Calculated properties

When the etch step CCl4(g) → CCl3 (near the surface, with no covalent bond to it) + Cl (on 2 Zr), where the CCl3 is held as a cation (CCl4 breaking its C-Cl bond) on unmodified (001) face of monoclinic-phase ZrO2 (1.07 nm² supercell) is calculated with r2SCAN+rVV10 (remark: not checked against measurements; the saddle may be that of another motion; the surface is metastable, as it has a lower form), the energy barrier from the adsorbed state is 0.65 eV, the relative energy of the transition state, with the separated reactants as zero is 0.01 eV, the activation barrier in the reverse direction is 0.10 eV and the highest overall barrier between any state and a later state on the energy profile is 0.65 eV.
We ran HSE06-D3(BJ)//r2SCAN+rVV10 on the reaction CH3(g) + H* → CH4(g) (abstraction by a radical) at a surface N atom on GaN(000-1) surface with hydrogen adatoms (H on 3 of every 4 surface atoms, 1.05 nm² slab cell) (remark: r2SCAN+rVV10 missed its lab check on barriers) and found that its energy barrier measured from the adsorbed state is 0.54 eV, its ΔE‡ measured from the infinitely separated reactants is 0.29 eV and its Eb,rev referenced to the adsorbed products is 0.41 eV.
When the etch step Br2(g) → Br (on a further Ge) + Br (on the site's own Ge), with the surface's Ge-Ge and Ge-Ge (the named bond) parted (the first reaction of Br2 near the Ge-Ge back bond of (*Ge)2GeBr2; once the site has reacted with 1 HBr) on Ge(111) capped by a monolayer of H, one on each topmost Ge (1.25 nm² supercell) is calculated with RPBE//r2SCAN+rVV10 (remark: r2SCAN+rVV10 missed its lab check on barriers; a lower path may exist; another bond may react more easily), the energy barrier from the adsorbed state is 0.83 eV, the relative energy of the transition state, with the separated reactants as zero is 0.84 eV and the activation barrier in the reverse direction is 0.63 eV.
When the etch step (*Si)3SiBr + H2O(g) → (*Si)3Si(OH) + HBr(g) (H2O replacing Br) on Br-Si(111) surface with each top Si atom singly terminated (cell area 1.15 nm²) is calculated with HSE06-D3(BJ)//r2SCAN+rVV10 with a ωB97M-V cluster correction (remark: r2SCAN+rVV10 missed its lab check on barriers; a higher saddle may lie on the way), the activation energy Ea with respect to the adsorbed reactant state is 1.70 eV, the transition-state energy minus the sum of the isolated reactant energies is 1.56 eV and the reverse activation barrier with respect to the adsorbed final state is 1.69 eV.